According to a collision-limit estimate on r2SCAN-D4//PBE0-D3(BJ), the gas-phase reaction HfF(NMe2)3 → Hf(NMe2)3 + F (remark: not checked against measurements) has a log₁₀ of the upper-bound high-pressure-limit rate coefficient in s⁻¹ at 200 °C of -57.4, a log₁₀ of the upper-bound high-pressure-limit rate coefficient in s⁻¹ at 300 °C of -44.4 and a log₁₀ of the upper-bound high-pressure-limit rate coefficient in s⁻¹ at 400 °C of -35.2.

At the B2GP-PLYP-D3(BJ)//ωB97X-D3(BJ) level, the gas-phase dissociative electron attachment e⁻ + RuO2F → RuO2⁻ + F (remark: not checked against measurements) shows a thermodynamic threshold energy at 0 K of 2.04 eV.

At the harmonic transition-state theory on r2SCAN+rVV10//rev-vdW-DF2 level, O₂* → 2 O* on Cp-precovered Rh(111) (1.3 Cp/nm²) (1.57 nm² cell) (remark: the same calculation in rev-vdW-DF2 missed its lab check on clean surfaces' barriers; the slab's lower magnetic state isn't used) shows a log10 of the forward rate constant in s⁻¹ at 200 °C of 11.8, a log10 of the forward rate constant in s⁻¹ at 300 °C of 12.0, a log10 of the forward rate constant in s⁻¹ at 400 °C of 12.1 and a log10 of the reverse rate coefficient in s⁻¹ per surface site at 300 °C, for unit coverages of the reacting species of -11.9.

According to ωB97M-V//ωB97X-D3(BJ), gaseous NiCl2(NHMe2) (name: dichloro(dimethylamine)nickel) (remark: not checked against measurements; spin-contaminated) has a vertical ionization energy of 9.86 eV.

According to DD-RSH-CAM, the point defect Mo_{Ga} in gallium phosphide (remark: less sure for a partly filled d or f shell) has a transition level ε(+1/0) measured from the VBM of 1.03 eV, a transition level ε(+1/0) measured down from the CBM of 1.29 eV, a transition level ε(0/-1) measured from the VBM of 1.53 eV and a transition level ε(0/-1) measured down from the CBM of 0.78 eV.

At the PBEsol ΔSCF on r2SCAN+rVV10 geometries level, an F atom (bonded to Si of the surface; 0.6 Å below the adsorbate-free surface's top heavy atom) of reacted F2 (split into 2 × F (on Si)) on dried amorphous SiO₂ substrate with exposed, strained silicon sites and 1.4 × 10¹⁴ free OH groups per cm² (coverage 0.69 per nm²) (remark: its lab check passed, but had no case like this; one small patch, and a learned potential made the glass; the surface is metastable, as it has a lower form; other products may be lower) shows a BE(F 1s) relative to E_vac of the surface prior to adsorption (single-line experimental calibration) of 692.75 eV.

According to RPBE//PBE0-D3(BJ), the gas-phase reaction PhMe → cyclo[CCHCHCHCHCH] + CH3 (remark: not checked against measurements) has an enthalpy of reaction at 298 K of 388.3 kJ/mol.

At the PBE0-D3(BJ)//ωB97X-D3(BJ) level, H⁻ production by DEA to gas-phase SiHBrI with SiBrI as the neutral fragment (remark: not checked against measurements) shows a thermodynamic threshold energy at 0 K of 1.54 eV.

At the harmonic transition-state theory on rev-vdW-DF2 level, CHCF₂* → CCF₂* + H* on Ir(111) (remark: this method missed its lab check on barriers) shows a log10 of the forward rate constant in s⁻¹ at 200 °C of 9.6, a log10 of the forward rate constant in s⁻¹ at 300 °C of 10.2, a log10 of the forward rate constant in s⁻¹ at 400 °C of 10.7 and a log10 of the reverse rate coefficient in s⁻¹ per surface site at 300 °C, for unit coverages of the reacting species of 7.7.

At the ωB97M-V/C-PCM//B3LYP-D4 level, aqueous-phase Al–O bond scission in the Al₂O₃ cluster model Al(OH)₂(H₂O)-OAl(OH)₂(H₂O) by HO₂⁻ without O–O cleavage in the anion (3 further explicit waters, etchant at 1 mol/L, a path on which the metal first binds the new group) (remark: this method missed its lab check; includes the metal's uptake of water; the metal may hold too few waters; forms with a further bridge, which can be much lower, were left out) shows a ΔGPC relative to isolated reactants (T = 25 °C) of -49.6 kJ/mol.

At the r2SCAN+rVV10 level, RuO4 adsorbed on a full inhibitor layer of C6H6 (bound by C6H6 → C6H6*; 2.5 per nm²), less one molecule per cell, on clean ruthenium (0001) surface (1.57 nm² cell) shows a minimum O(molecule)–Ru(surface) distance of 1.96 angstrom, a height of the precursor Ru atom above the topmost heavy atom of the undisturbed layer of 0.6 angstrom and a net Bader charge of the adsorbed molecule of -1.57 e.

According to ωB97M-V without VV10//ωB97X-D3(BJ), gaseous GeCl2(PMe3) (name: dichloro(trimethylphosphine)germanium) has a permanent electric dipole moment of 6.68 D.